{"formula": "CrTa3Se6", "sg": "P6_322, hexagonal", "xc": "DFT-r2SCAN", "computed fundamental gap including spin–orbit effects [eV]": 0.00}